formula; symmetry; case; functional; N(E) within ~0.2 eV of EF [states/eV per atom]
CuGeO2; P4/nmm; at 7.5 GPa; DFT-PBE; 0.360
Zn5Cd3; Pmm2; -; DFT-PBE; 0.259
TaW3Ag; Cm; at 7.5 GPa; DFT (r2SCAN); 0.596
Ga4NPAs2; R3m; -; PBE+D3; 0.065